First-principles data

gallium selenide (GaSe), freestanding sheet, biaxial strain ε_∥ = -0.8% by HSE06@PBE => EA 3.08 eV
WSSe [P-3m1], sheet, 2 layers by LDA => EA 3.68 eV